compound, space group, system, theory, remark, result, experimental value
low-temperature chromium triiodide, -, -, DFT (LDA), -, total magnetic moment per atom 0.75 μB/atom, saturation moment per atom 0.775 μB (BiI3 type)
rhombohedral zirconium tantalum molybdenum carbide Zr2TaMoC4(11-20) slab, R3m, film thickness 4.8 Å, optB88-vdW, doubtful: it includes the strain energy of another functional's geometry, specific surface energy 3.33 J m-2, -
fluorite-type nickel disilicide, -, "Na_Ni, substitution level 1/8", DFT-PBEsol, -, ΔE_sub 5.01 eV, -
hexagonal intermetallic K4MgCdSn2(11-20) slab, P-6m2, film thickness 13.0 Å, hybrid DFT (HSE06), -, ionization potential 3.09 eV, -
tetragonal Cs4K4Te3Se, I4mm, -, hybrid DFT (HSE06), -, theoretical band gap 2.74 eV, -
Co2P2O7, C2/m, -, hybrid DFT (HSE06), -, theoretical band gap 4.45 eV, -
tetragonal intermetallic WCo3(100) slab, I4/mmm, film thickness 7.1 Å, DFT (r2SCAN), doubtful, specific surface energy 3.01 J m-2, -
monoclinic tellurium trioxide, C2/m, "freestanding sheet, 3-layer", TASK, -, ionization potential 9.70 eV, -
cubic intermetallic MgZrIrAl, F-43m, "Ta_Zr, substitution level 1/8", mBJ, -, theoretical largest Eg near the Fermi energy 0.955 eV; theoretical energy gap between occupied and unoccupied states 0.000 eV, -
tetragonal intermetallic Pd2NiAu(110) slab, P4/mmm, film thickness 5.9 Å, r2SCAN+rVV10, doubtful: it includes the strain energy of another functional's geometry, specific surface energy 1.91 J m-2, -
Mo3Ir, Pm-3n, "Pb substituting for Ir, 1 in 8", DFT-PBEsol, -, DOS near EF (about ±0.4 eV) 1.011 states/eV per atom, -
monoclinic intermetallic ZrGa2Al3(001) slab, C2/c, film thickness 7.8 Å, DFT (LDA), -, DOS near EF (about ±0.2 eV) 0.338 states/eV per atom, -
Co3Pt3Ni, R3m, "(11-20) surface, 6.6 Å film", EAM (force field), -, specific surface energy 2.42 J m-2, -
monoclinic Sn2Mo2S5Se3, Cm, -, r2SCAN+D3(BJ)-ATM, -, conduction-band effective mass 1.47 m₀, -
cubic intermetallic ZrAuZn2(110) slab, F-43m, film thickness 11.4 Å, DFT (r2SCAN), -, specific surface energy 1.26 J m-2, -
orthorhombic indium scandium nitride InScN2, Pmc2_1, "neutral V_Sc, vs. pure elements, 32 atoms/cell", PET-OMat-S (machine-learned potential), -, energy of formation 9.85 eV, -
monoclinic magnesium cadmium zinc oxide Mg3CdZn4O8, C2, -, DFT (r2SCAN), -, cell parameter a 7.795 angstrom; cell length b 7.966 angstrom; lattice constant c 6.609 angstrom, -
potassium manganese fluoride, -, "thin (100)-oriented layer, ~9 Å thick", PBEsol+DMFT, not the ground state, largest local d moment surviving at long times in the paramagnet 4.913 μ_B; largest unscreened (instantaneous) d-shell local moment 4.922 μ_B, -
zirconium trisulfide, -, freestanding sheet, DFT (r2SCAN), -, cell parameter a 3.648 angstrom; cell length b 5.184 angstrom; average nearest-neighbor distance 2.335 angstrom; out-of-plane distance between the outermost atoms 5.907 angstrom; mean bond length at the Zr site for 8-fold coordination 2.647 angstrom, -
tetragonal Rb2TeBr4I2(101) slab, I4/m, film thickness 12.7 Å, DFT-PBEsol, -, theoretical minimum direct band gap 1.868 eV, -
WSiGe, P3212, -, DFT-PBEsol, -, average volume per atom 14.1 Å³ per atom, -
triclinic tin germanide SnGe, P-1, -, DFT (r2SCAN), -, DOS near EF (about ±0.4 eV) 0.048 states/eV per atom, -
Sc6AsS5, C2/m, -, rev-vdW-DF2, -, DOS near EF (about ±0.4 eV) 0.503 states/eV per atom, -
Hf3Ir2RhAl3, P-62m, "(10-10) surface, 12.4 Å film", MACE-MPA-0 (machine-learned potential), -, specific surface energy 1.97 J m-2, -
hexagonal Ti4AuC2As(11-20) slab, P-6m2, film thickness 4.6 Å, DFT-PBEsol, -, theoretical band gap 0.00 eV, -
fergusonite LuNbO4, C2/c, "(010) surface, 16.2 Å film", PET-OMat-S+D3(BJ) (machine-learned potential), -, specific surface energy 1.46 J m-2, -
B19 VPt(001) slab, -, film thickness 4.7 Å, r2SCAN+SOC, -, E_vac − EF 5.13 eV, -
InGaB2As4, P1, "(010) surface, 7.4 Å film", DFT (LDA), -, ionization potential 5.14 eV, -
hexagonal intermetallic Zr2Fe3Rh, P6_3/mmc, "neutral V_Fe, vs. pure elements, 36 atoms/cell", DFT (r2SCAN), doubtful, energy of formation -1.18 eV, -
Mg2Y3, P4/mmm, "neutral Mg vacancy (site 1 of 2), 40-atom cell", DFT (r2SCAN), -, DOS near EF (about ±0.4 eV) 1.179 states/eV per atom, -
ScZrN2, P4/mmm, "(110) surface, 11.3 Å film", hybrid DFT (HSE06), -, DOS near EF (about ±0.2 eV) 0.228 states/eV per atom, -
trigonal Ca2Au2PSb, P3m1, "Te_Sb, substitution level 1/9", SOGGA11, doubtful: it includes the strain energy of another functional's geometry, ΔE_sub 0.46 eV, -